wide sample 9 of an amorphous Ti₀.₅₀(Si,Ge)0.50 contact on Si₀.₅Ge₀.₅ with Ga in place of Si at site 2 of atomic layer 1 (neighboring atoms: 1 Ti, 1 Ge and 3 Si) by a tunnelling model on r2SCAN (VASP, relaxed, datasets: semicore) → log10(contact resistivity in ohm-cm²) -9.17
P substituting for Ge in the amorphous layer at the Ti₀.₅₀(Si,Ge)0.50/Si₀.₅Ge₀.₅ interface (site 3, coordinated by 4 Ti, 2 Ge and 1 Si, sample 4) by a tunnelling model on HSE06 (our DFT code, unrelaxed) → log10(contact resistivity in ohm-cm²) -8.84
substitutional Sn atom on Ge site 4 of atomic plane 1, coordinated by 2 Ti and 2 Si, in wide sample 5 of an amorphous Ti₀.₅₀(Si,Ge)0.50 contact to Si₀.₅Ge₀.₅ by a tunnelling model on HSE06 with spin–orbit coupling → log10(contact resistivity in ohm-cm²) -8.59